DFT results

crystal	case	theory	nearest-neighbour Ge–O distance, charge state +1 [Å]	off-center displacement of Ge (charge state +1) [Å]	nearest-neighbour Ge–O distance, charge state -1 [Å]	off-center displacement of Ge (charge state -1) [Å]
rhombohedral perovskite LaAlO3	Ge(Al)	DD-RSH-CAM	1.88	0.00	2.10	0.01